Simulation summary

With LAK with a full core hole on r2SCAN geometries, we obtain for an O atom (neighbours Ga at 1.89 Å (which has 4 O), Zn at 2.00 Å (4 O), Zn at 2.12 Å (4 O), Zn at 2.13 Å (4 O); 2.41 Å from the defect) at an O vacancy (charge 0; the missing O was bonded to 1 In and 3 Zn; nearest metals In at 1.5 Å, Zn at 2.0 Å, Zn at 2.1 Å, Zn at 2.2 Å and Ga at 3.9 Å) in InGaZnO4 (amorphous) (spectral broadening 1 eV, measured ZnO peak used as the energy calibration standard) (remark: such values missed their lab check; a learned potential made the glass) an E_onset (O K-edge, σ = 0.25 Mb) of 532.17 eV, an absorption-weighted mean photon energy ⟨E⟩ at the O K edge from 528 to 548 eV of 538.33 eV, an O K-edge NEXAFS peak position (1st of 2) of 534.7 eV and an O K-edge photoabsorption peak location (no. 2 of 2) of 545.0 eV.